Calculated properties

monoclinic SiTe2 (C2/c); r2SCAN+D3(BJ); lattice constant a: 11.52 Å; lattice constant b: 6.778 Å; lattice constant c: 6.437 Å
monoclinic PbS (P2_1/m), (010)-oriented surface, film 4.0 angstroms in thickness; HSE06; computed smallest direct gap: 2.302 eV [experimental value: bulk PbS (rocksalt, Fm-3m): smallest direct gap = 0.41 eV (300 K)]
Ti4As3 (I-43d), neutral As vacancy, 28-atom cell; r2SCAN; mean outward shift of the defect site's first shell of neighbours: 0.079 Å; largest shift of a host atom: 0.143 Å
orthorhombic Al2Se3 (Imm2), (110)-oriented surface, film 18.1 angstroms in thickness; PBEsol; surface energy: 0.45 J/m2
BaAu8Cu4 (C2/m); PBEsol (remark: doubtful); density of states within about 0.4 eV of the Fermi level: 0.259 states/eV per atom
monoclinic ZnBeCu4Ge2Se6Te2 (Pm); PET-MAD-S 1.6 (machine-learned potential); transverse speed of sound in a polycrystal: 2.226 km/s; elastic Debye temperature: 262.8 K
triclinic Sb2SSeTe (P1), neutral Se vacancy defect (site 1 of 3), 30 atoms per supercell; HSE06+D3(BJ); computed widest gap near the Fermi level: 0.948 eV; computed gap between filled and empty levels: 0.948 eV
lonsdaleite (C); LDA; electron effective mass: 0.37 m_e [experimental value: C (diamond, Fd-3m): electron mass = 0.386 m_e (single crystal, conductivity, time-resolved cyclotron resonance)]
orthorhombic Zr2MgN3 (Pnma), Cd replacing Mg, on 1 of 8 sublattice sites; LDA; density of states within about 0.4 eV of the Fermi level: 0.169 states/eV per atom
monoclinic Mo3Si4Ge2 (C2); r2SCAN; volume: 13.9 Å³/atom
tetragonal Pd6PtCr (P4/mmm), Ga replacing Pt, on 1 of 4 sublattice sites; PBEsol; density of states within about 0.4 eV of the Fermi level: 1.283 states/eV per atom; spin polarisation near the Fermi level: 30.59 %; largest spin moment on one atom: 2.835 μB
SnCaBa, film with its surfaces parallel to the (001) planes, thickness ~10 Å, Mg replacing the outermost Ba atoms; HISS; ionization potential: 3.39 eV
Ta4V5WC5 (P3m1), B substituting for C (site 1 of 5), 20% B; HSE06; density of states within about 0.4 eV of the Fermi level: 0.307 states/eV per atom
orthorhombic Sc3Ca4Li (Cmmm); PBEsol; formation energy: 0.25 eV/atom
monoclinic NiLi2O3 (C2/m), (010)-oriented surface, film 8.4 angstroms in thickness; HSE06 (remark: doubtful: differences from other cells or methods may come from unequal k-meshes, smearings or other settings); computed band gap: 1.25 eV
rhombohedral Al3Ni2CoRu2 (R3m), (11-20)-oriented surface, film 6.1 angstroms in thickness; PBEsol; surface energy: 2.27 J/m2
PbClBr (Pnma), (010) surface, 9.1 Å film; HISS; ionization potential: 7.90 eV
orthorhombic Ga2CuPd3 (Ibam), (010)-oriented surface, film 19.7 angstroms in thickness; HSE12s; computed band gap: 0.00 eV
Sn2PtS5Se, neutral S vacancy (site 3 of 5) in a sheet, 27-atom cell; HSE12; computed widest gap near the Fermi level: 2.095 eV; computed gap between filled and empty levels: 2.095 eV
orthorhombic Ni3Pt6WMo2 (Cmmm); PBEsol; volume: 13.9 Å³/atom
Cu3Au-type SnNi3, Ti replacing Sn, 12.5% Ti substitution; optB86b-vdW; density of states within about 0.4 eV of the Fermi level: 0.795 states/eV per atom
cubic Ag (Fm-3m); PBEsol; density of states within about 0.4 eV of the Fermi level: 0.262 states/eV per atom
monoclinic Cd4Sr6GeP7 (C2/m), closely spaced dopants; HSE06; computed widest gap near the Fermi level: 0.267 eV; computed gap between filled and empty levels: 0.267 eV
hexagonal GaZr6Sb2 (P-62m); BEEF-vdW; density of states within about 0.4 eV of the Fermi level: 0.518 states/eV per atom
monoclinic In7P2Sb5 (Cm), neutral Sb vacancy defect (site 1 of 5), 42-atom host supercell, chemical potentials taken from the elemental phases; MS1 (remark: doubtful: it includes the strain energy of another functional's geometry); formation energy: 2.03 eV
tetragonal AgKSe (P4/nmm), Pb replacing Ag, on 1 of 8 sublattice sites; HSE06; computed widest gap near the Fermi level: 1.351 eV; computed gap between filled and empty levels: 0.000 eV
monoclinic AlSc2Y3N6 (C2/m); PET-OMat-S (machine-learned potential); shear modulus (Hill average): 109.3 GPa; Young's modulus (Hill average): 269.7 GPa; Poisson's ratio (Hill average): 0.234; longitudinal speed of sound in a polycrystal: 7.851 km/s; transverse speed of sound in a polycrystal: 4.626 km/s; elastic Debye temperature: 654.6 K
tetragonal Pd14NbSc (P4/mmm), neutral Pd vacancy defect (site 4 of 5), 32-atom host supercell, chemical potentials taken from the elemental phases; PBEsol; formation energy: 1.72 eV
Ge2PtS2Te2, sheet; r2SCAN; ionization potential: 6.09 eV
monoclinic Zn2CdRb2S4 (C2/m); r2SCAN (remark: doubtful); hole mass (harmonic mean over directions): 0.977 m_e
hexagonal V3S4 (P6_3/m), Te replacing S (4-fold site), on 1 of 16 sublattice sites; r2SCAN; substitution energy: 1.55 eV
tetragonal PdY5Te4 (I4/m); HSE06; computed band gap: 0.00 eV